Computed values

r²SCAN+rVV10 run on C16H14CdN4O2Se2 (space group P2_1/c) finished: electron mass (at 19° from the normal to the bc plane) = 1.5 m_e, electron mass (at 19° from c) = 3.6 m_e, electron mass (along b) = 7.8 m_e
r²SCAN run on BaWO2F4 (space group P2/c) finished: electron mass (along c) = 20 m_e, electron mass (normal to the bc plane) = 28 m_e, electron mass (along b) = 43 m_e
r²SCAN run on CsNa2TaO4 (space group I-42m) finished: electron mass (in the ab plane) = 0.54 m_e, electron mass (along c) = 0.59 m_e
r²SCAN run on dichromium trisulfide (space group P-1) finished: electron mass (at 17° from [110]) = 1.2 m_e, electron mass (at 16° from the normal to the ab plane) = 1.9 m_e, electron mass (at 11° from [1−10]) = 5.1 m_e
r²SCAN+rVV10 run on Ce1 Cs3 Se6 Y2 (space group C2/m) finished: electron mass (along b) = 0.57 m_e, electron mass (at 3° from a) = 0.58 m_e, electron mass (at 3° from the normal to the ab plane) = 0.65 m_e
r²SCAN+rVV10 run on BaSeS3 (space group P21/m) finished: electron mass (at 3° from a) = 0.36 m_e, electron mass (along b) = 0.40 m_e, electron mass (at 3° from the normal to the ab plane) = 0.93 m_e
r²SCAN run on Cu1 F1 O2 Sr2 (space group R-3m) finished: electron mass (in the ab plane) = 1.1 m_e, electron mass (along c) = 0.60 m_e
r²SCAN+U run on Co3(PO4)2·H2O (space group P2_1/c) finished: electron mass (along b) = 27 m_e
r²SCAN run on Ba3 Br2 F4 (space group I4/mmm) finished: electron mass (in the ab plane) = 0.46 m_e, electron mass (along c) = 1.7 m_e
r²SCAN run on As6 Ca5 Si2 (space group Pbam) finished: electron mass (along c) = 0.13 m_e, electron mass (along b) = 0.52 m_e, electron mass (along a) = 0.59 m_e
r²SCAN run on γ′-V2O5 (space group Pnma) finished: electron mass (along b) = 0.82 m_e, electron mass (along c) = 3.7 m_e, electron mass (along a) = 4.9 m_e
r²SCAN+rVV10 run on Br6 Ca1 Cs1 Tb1 (space group P-31c) finished: electron mass (in the ab plane) = 5.9 m_e, electron mass (along c) = 10 m_e
r²SCAN run on Co1 P1 Sb1 (space group Pbca) finished: electron mass (along a) = 0.71 m_e, electron mass (along b) = 0.82 m_e, electron mass (along c) = 3.6 m_e
r²SCAN+U run on ferrosoferric oxide (space group Imma) finished: electron mass (along b) = 1.1 m_e, electron mass (along a) = 3.0 m_e, electron mass (along c) = 7.7 m_e
r²SCAN run on BaSrPdO3 (space group C2/m) finished: electron mass (along b) = 0.17 m_e, electron mass (at 3° from the normal to the ab plane) = 7.2 m_e, electron mass (at 3° from a) = 10 m_e
r²SCAN+U run on Mn3 Ni2 O8 (space group Pmn2_1) finished: electron mass (along a) = 1.2 m_e, electron mass (along c) = 1.3 m_e, electron mass (along b) = 3.1 m_e
r²SCAN+rVV10 run on NaSr2CeS4 (space group P2/m) finished: electron mass (along [101]) = 0.40 m_e, electron mass (along b) = 0.45 m_e, electron mass (along [10−1]) = 3.2 m_e
r²SCAN run on Na3Tl2AcO6 (space group C2/m) finished: electron mass (at 22° from [10−1]) = 0.36 m_e, electron mass (across that direction) = 0.29 m_e
r²SCAN run on Sr2Pb2ErCu3O8 (space group P4/mmm) finished: electron mass (in the ab plane) = 0.70 m_e, electron mass (along c) = 3.1 m_e
r²SCAN run on strontium tantalum oxynitride (space group Pc) finished: electron mass (along b) = 0.33 m_e, electron mass (along a) = 0.39 m_e, electron mass (normal to the ab plane) = 3.7 m_e
r²SCAN+rVV10 run on Rb2LiAlBi2 (space group Ibam) finished: electron mass (along c) = 0.11 m_e, electron mass (along a) = 0.12 m_e, electron mass (along b) = 0.14 m_e
r²SCAN+rVV10 run on NaTl3Pu2Se6 (space group C2/m) finished: electron mass (along b) = 6.6 m_e, electron mass (at 3° from a) = 20 m_e
r²SCAN+rVV10 run on HoErGeBr2 (space group P3m1) finished: electron mass (in the ab plane) = 0.22 m_e, electron mass (along c) = 1.1 m_e
r²SCAN run on Bi3 Cl2 Na1 O4 (space group Amm2) finished: electron mass (along a) = 0.38 m_e, electron mass (along b) = 0.39 m_e, electron mass (along c) = 13 m_e
r²SCAN+rVV10 run on Fr2 S5 U2 (space group Cmce) finished: electron mass (along b) = 6.3 m_e, electron mass (along c) = 6.5 m_e
r²SCAN+rVV10 run on Bi1 Ca1 Li1 (space group P-62m) finished: electron mass (in the ab plane) = 0.74 m_e, electron mass (along c) = 0.10 m_e
r²SCAN+rVV10 run on Hg1 O8 Sr1 Tc2 (space group P-3m1) finished: electron mass (in the ab plane) = 1.5 m_e, electron mass (along c) = 5.4 m_e
r²SCAN+U run on Cr1 O6 Sr2 Ti1 (space group C2/m) finished: electron mass (along b) = 0.50 m_e, electron mass (along c) = 0.51 m_e, electron mass (normal to the bc plane) = 8.1 m_e
r²SCAN+rVV10 run on Br6 K2 Na1 Pu1 (space group P2_1/c) finished: electron mass (along b) = 23 m_e
r²SCAN run on Ca1 Nb1 O6 V1 (space group P-31c) finished: electron mass (in the ab plane) = 4.7 m_e, electron mass (along c) = 32 m_e
r²SCAN run on PrNbO4 (space group C2/c) finished: electron mass (at 17° from the normal to the ab plane) = 0.85 m_e, electron mass (along b) = 1.7 m_e, electron mass (at 17° from a) = 2.1 m_e
r²SCAN run on Hf1 Na2 O11 Si4 (space group C2/c) finished: electron mass (at 7° from [101]) = 0.49 m_e, electron mass (along b) = 0.54 m_e, electron mass (at 21° from [10−1]) = 0.56 m_e